Computed values

Within MACE-MPA-0 (machine-learned potential), ScIrFeGa (F-43m) is found to have a longitudinal wave velocity of the polycrystalline aggregate of 4.825 km s⁻¹, a polycrystalline shear wave velocity of 2.597 km s⁻¹ and an elastic-constant Debye temperature T_D of 351.2 K.
Within DFT-PBEsol, La2Ga2Te3Se (Pm, no. 6) is found to have a longitudinal wave velocity of the polycrystalline aggregate of 3.979 km s⁻¹, a polycrystalline shear wave velocity of 2.335 km s⁻¹ and an elastic-constant Debye temperature T_D of 256.9 K.
RuIr3Ga4 (Im-3m, no. 229) was studied in DFT-PBEsol, where its longitudinal wave velocity of the polycrystalline aggregate equals 5.066 km s⁻¹, its polycrystalline shear wave velocity equals 2.578 km s⁻¹ and its elastic-constant Debye temperature T_D equals 360.1 K.
Within DFT-PBEsol, In4NSb2As (Pm) is found to have a longitudinal wave velocity of the polycrystalline aggregate of 3.756 km s⁻¹, a polycrystalline shear wave velocity of 1.946 km s⁻¹ and an elastic-constant Debye temperature T_D of 216.1 K.